wurtzite beryllium oxide (space group P63mc), boron at the beryllium position, q = -1
functional: r²SCAN
remark: such values missed their lab check, which had only other elements; functionals differ on Be's initial-state shifts
Be 1s binding-energy shift from the defect-free crystal in the initial-state approximation (average of 2 atoms 1.8 Å from the defect center): -0.89 eV
Be 1s binding-energy shift from the defect-free crystal in the initial-state approximation (average of 2 atoms 2.4 Å from the defect center): -0.27 eV
Be 1s binding-energy shift from the defect-free crystal in the initial-state approximation (average of 2 atoms 2.7 Å from the defect center): -0.54 eV
Be 1s binding-energy shift from the defect-free crystal in the initial-state approximation (average of 2 atoms 2.8 Å from the defect center): -0.49 eV
ΔEB(Be 1s) w.r.t. perfect bulk (initial-state approx., 1 atom, 3.3 Å from defect center): -0.97 eV
Be 1s binding-energy shift from the defect-free crystal in the initial-state approximation (average of 2 atoms 3.4 Å from the defect center): -1.00 eV